DFT results

Calculations on one impact of a neutral 35 eV Ar atom on rearranged form of amorphous SiO2 with F (incident along the normal, aimed at a point 0.1 Å from the middle of the widest gap between the top atoms, on a line that passes 1.84 Å from F 0.5 Å below the top and 1.56 Å from O 1.2 Å below the top, slab at 0 K) with r2SCAN molecular dynamics (remark: not checked against measurements; the total energy wasn't well conserved; one trajectory, not a mean; a learned potential made the glass) yield a final translational energy E_f of scattered Ar of 1.53 eV and a scattered Ar energy normalized to its incident energy of 4.4 %.

Calculations on one impact of a neutral 15 eV Ar atom on fluorine-terminated silicon (100) in the 2×1 reconstruction (one F at each end of every dimer) (incident along the normal, on a line that passes 1.31 Å from Si 2.5 Å below the top and 0.63 Å from Si 3.9 Å below the top, slab at 0 K) with r2SCAN molecular dynamics (remark: not checked against measurements; one trajectory, not a mean) yield a final translational energy E_f of scattered Ar of 3.07 eV, a scattered Ar energy normalized to its incident energy of 20.5 %, an outgoing angle of the reflected argon atom with respect to the surface normal of 21 degrees and a scattering angle θ of reflected argon (from the direction of incidence) of 159 degrees.